a GaN channel with an amorphous Ti0.7Zn0.3O1.24N0.31 dielectric was studied in dielectric-dependent PBE0 (remark: a learned potential made the glass), where its calculated insulator gap equals 3.587 eV.